{"compound": "gaseous RuF", "system": "name: ruthenium monofluoride", "method": "ωB97M-V without VV10//ωB97X-D3(BJ)", "remark": "not checked against measurements", "static isotropic electronic polarizability α_iso [Å³]": 4.97}
{"compound": "hydroxylated α-cristobalite SiO2(101) (single silanols, 4.9 OH/nm²)", "system": "N atom (in C6H20HfN3O3Zr; bonded to 2 C and Hf; accepting an H bond from O; one of 3 alike) of the adsorbed product of the step Zr-O-H* + Hf(NMe2)4 → Zr-O-Hf(NMe2)3* + HNMe2 (earlier: ZrCl4 binds at O-H and loses Cl as HCl, then H2O replaces the grafted group's Cl with OH, releasing HCl (three times)), adsorbed at an areal density of 0.61/nm²", "method": "PBEsol ΔSCF on r2SCAN+rVV10 geometries", "remark": "its lab check passed, but had no case like this; the product may have lower forms", "N 1s core-electron binding energy (CEBE) from the adsorbate-free substrate's vacuum level on a scale anchored to one measured line [eV]": 403.16}
{"compound": "amorphous mixed oxide of indium, gallium and zinc in the atomic proportions 5:1:6", "system": "Zn atom (bonded to 4 O; 2.85 Å from the defect) at an O vacancy holding one H (charge +1; as H on metal; the missing O was bonded to 1 In, 1 Ga and 1 Zn; nearest metals Ga at 1.8 Å, In at 2.0 Å, Zn at 2.8 Å, In at 3.4 Å and Zn at 3.7 Å)", "method": "HSE06 on r2SCAN geometries", "remark": "such values missed their lab check; a learned potential made the glass", "zinc-67 quadrupolar coupling C_Q [MHz]": 26.1}
{"compound": "isolated neutral Ca–Ir atom pair", "system": "lowest-energy electronic solution found, head-on encounter, energy as ECM", "method": "scalar-relativistic LDA", "remark": "not checked against measurements", "internuclear separation at closest approach for E = 300 eV [Å]": 0.843, "internuclear separation at closest approach for E = 1000 eV [Å]": 0.621, "internuclear separation at closest approach for E = 3000 eV [Å]": 0.4415}
{"compound": "ZrCp(NMe2)3 adsorbed on a free monolayer of h-BN", "system": "coverage 0.74 per nm², intact", "method": "r2SCAN+rVV10", "net Bader charge of the adsorbate [e]": 0.00, "vacuum-level change caused by the adsorbate [eV]": -0.04}
{"compound": "HfZrO4", "space_group": "Pc", "system": "Cu on Hf's site, net spin 1 μB at charge -2 and 0 μB at charge -3", "method": "HSE06 + one-dimensional multiphonon theory", "remark": "such values missed their lab check badly, and real capture can be far faster", "electron capture cross-section σn at room temperature via direct multiphonon emission, defect charge q = -2 before capture [cm²]": 3.6e-20, "electron capture cross-section σn at 150 K via direct multiphonon emission, defect charge q = -2 before capture [cm²]": 1.9e-21, "electron capture cross-section σn at 450 K via direct multiphonon emission, defect charge q = -2 before capture [cm²]": 1.8e-19, "electron capture coefficient Cn at room temperature by direct multiphonon capture, initial charge state -2 [cm³/s]": 3.1e-13, "local Arrhenius activation energy of the electron-capture cross-section σn at about 300 K, trap charge -2 before capture [eV]": 0.11}
{"compound": "the gas-phase reaction Mo(EtCp)2H2 + NH3 → Mo(EtCp)H2(NH2) + EtCpH", "method": "transition-state theory on CCSD(T)//PBE0-D3(BJ)", "remark": "not checked against measurements; the saddle lies below the separated products; the barrier from the reactants' complex may be much higher", "lg(k′/s⁻¹) at 200 °C and 100 Pa coreactant partial pressure, pseudo-first-order": -20.9, "lg(k′/s⁻¹) at 300 °C and 100 Pa coreactant partial pressure, pseudo-first-order": -16.9, "lg(k′/s⁻¹) at 400 °C and 100 Pa coreactant partial pressure, pseudo-first-order": -14.0}
{"compound": "unsupported (101) slab of rutile TiO2 (space group P42/mnm) containing 6 cation layers", "system": "equilibrium in-plane lattice, per-area values based on the as-cut area, adsorbate-free", "method": "HSE06 on r2SCAN+rVV10 geometries", "remark": "not checked against measurements; the k-mesh can miss a band edge", "mean IE of the two faces [eV]": 7.70, "χ (mean of both faces) [eV]": 4.11, "calculated VBM–CBM gap (counting any surface states) [eV]": 3.59}
{"compound": "gaseous SnH3(OSiMe3)", "system": "name: trihydrido(trimethylsiloxo)tin", "method": "binary-encounter-Bethe (BEB) theory on Hartree-Fock orbitals with an ωB97M-V threshold", "remark": "not checked against measurements", "total electron-impact ionization cross section Q_ion(10 eV) [Å²]": 0.0317, "total electron-impact ionization cross section Q_ion(12 eV) [Å²]": 0.372, "total electron-impact ionization cross section Q_ion(15 eV) [Å²]": 1.87, "total electron-impact ionization cross section Q_ion(20 eV) [Å²]": 6.15, "total electron-impact ionization cross section Q_ion(30 eV) [Å²]": 12.2, "total electron-impact ionization cross section Q_ion(50 eV) [Å²]": 16.9}
{"compound": "Sn at the Σ13 (510)[001] symmetric tilt grain boundary in bcc Mo", "system": "substituting on the most open Mo site, one solute atom per 0.76 nm²", "method": "r2SCAN meta-GGA", "remark": "this method missed its lab check", "segregation energy ΔE_seg from a bulk Mo substitutional site (negative if bound) [eV]": -1.19}
{"compound": "non-crystalline In-Zn oxide of metal composition In:Zn = 2:1", "system": "O atom (bonded to 3 In and 1 Zn; 3.24 Å from the defect) at interstitial H (charge -1; as a hydroxyl; nearest metals In at 2.6 Å, Zn at 2.7 Å, In at 2.7 Å, In at 2.7 Å and Zn at 2.8 Å)", "method": "HSE06 on r2SCAN geometries", "remark": "such values missed their lab check; a learned potential made the glass; it may ionize in a larger cell; metals trap two of the electrons, and in HSE06 such forms are almost never as stable as charge +1", "oxygen-17 quadrupolar coupling C_Q [MHz]": -3.47}
{"compound": "Si-doped, O-deficient polar orthorhombic Pca2_1 Hf0.5Zr0.5O2 with Si on 3.12% of cation sites and uncompensated vacancies on 1.56% of O sites", "system": "zero pressure, one Zr16Hf15SiO63 SQS", "method": "r2SCAN+rVV10", "crystallographic density [g/cm^3]": 8.011, "effective phonon frequency of the polar modes [cm⁻¹]": 310}